Calculated properties

formula; space group; case; functional; result
SrGa2As2; P63/mmc; temperature: 300, doping: 20; r2SCAN with spin-orbit coupling; "conductivity effective mass at an electron concentration of 10²⁰ cm⁻³ and 300 K 0.24 m₀; n-type PF_max (300 K, τ = 10 fs) 16.5 μW/(cm K²); best-axis power factor S²σ at optimal electron doping at 300 K for a relaxation time of 10 fs 29.3 μW/(cm K²); conductivity effective mass at a hole concentration of 10²⁰ cm⁻³ and 300 K 0.26 m₀; power factor S²σ at optimal hole doping at 300 K for a relaxation time of 10 fs 2.5 μW/(cm K²); p-type PF_max (best axis, 300 K, τ = 10 fs) 5.5 μW/(cm K²)"
ScInTe3; Cmc21; temperature: 300, doping: 20; r2SCAN with spin-orbit coupling; "conductivity effective mass at an electron concentration of 10²⁰ cm⁻³ and 300 K 0.56 m₀; n-type PF_max (300 K, τ = 10 fs) 12.8 μW/(cm K²); best-axis power factor S²σ at optimal electron doping at 300 K for a relaxation time of 10 fs 30.2 μW/(cm K²); conductivity effective mass at a hole concentration of 10²⁰ cm⁻³ and 300 K 0.56 m₀; power factor S²σ at optimal hole doping at 300 K for a relaxation time of 10 fs 2.4 μW/(cm K²); p-type PF_max (best axis, 300 K, τ = 10 fs) 3.8 μW/(cm K²)"
CaAl2Si2-type BaCd2As2; P-3m1; temperature: 300, doping: 20; r2SCAN with spin-orbit coupling; "conductivity effective mass at an electron concentration of 10²⁰ cm⁻³ and 300 K 0.19 m₀; n-type PF_max (300 K, τ = 10 fs) 6.8 μW/(cm K²); best-axis power factor S²σ at optimal electron doping at 300 K for a relaxation time of 10 fs 10.1 μW/(cm K²); conductivity effective mass at a hole concentration of 10²⁰ cm⁻³ and 300 K 0.49 m₀; power factor S²σ at optimal hole doping at 300 K for a relaxation time of 10 fs 5.1 μW/(cm K²); p-type PF_max (best axis, 300 K, τ = 10 fs) 5.3 μW/(cm K²)"
Fe2TiSi; Fm-3m; temperature: 300, doping: 20; r2SCAN; "conductivity effective mass at an electron concentration of 10²⁰ cm⁻³ and 300 K 1.89 m₀; Nv*K* for electrons (n = 10²⁰ cm⁻³, T = 300 K) 9.1; n-type PF_max (300 K, τ = 10 fs) 46.4 μW/(cm K²); best-axis power factor S²σ at optimal electron doping at 300 K for a relaxation time of 10 fs 46.4 μW/(cm K²); n-type power factor anisotropy at 300 K (best-axis peak over worst-axis value at the same doping) 1.0; conductivity effective mass at a hole concentration of 10²⁰ cm⁻³ and 300 K 0.68 m₀"
Ba2ZnAs2; Ibam; temperature: 300, doping: 20; r2SCAN with spin-orbit coupling; "conductivity effective mass at an electron concentration of 10²⁰ cm⁻³ and 300 K 0.67 m₀; n-type PF_max (300 K, τ = 10 fs) 4.5 μW/(cm K²); best-axis power factor S²σ at optimal electron doping at 300 K for a relaxation time of 10 fs 13.9 μW/(cm K²); conductivity effective mass at a hole concentration of 10²⁰ cm⁻³ and 300 K 0.73 m₀; power factor S²σ at optimal hole doping at 300 K for a relaxation time of 10 fs 27.8 μW/(cm K²); p-type PF_max (best axis, 300 K, τ = 10 fs) 62.3 μW/(cm K²)"
ScAsTe; Pnma; temperature: 300, doping: 20; r2SCAN with spin-orbit coupling; "conductivity effective mass at an electron concentration of 10²⁰ cm⁻³ and 300 K 0.56 m₀; n-type PF_max (300 K, τ = 10 fs) 7.4 μW/(cm K²); best-axis power factor S²σ at optimal electron doping at 300 K for a relaxation time of 10 fs 8.4 μW/(cm K²); conductivity effective mass at a hole concentration of 10²⁰ cm⁻³ and 300 K 0.39 m₀; power factor S²σ at optimal hole doping at 300 K for a relaxation time of 10 fs 11.0 μW/(cm K²); p-type PF_max (best axis, 300 K, τ = 10 fs) 15.1 μW/(cm K²)"